Simulation summary

r²SCAN run on Cs5F4Cl (No. 12), [100]–[010] shear strain: +3.38% finished: elastic strain energy = 1.556 meV/atom, stress in shear = 0.493 GPa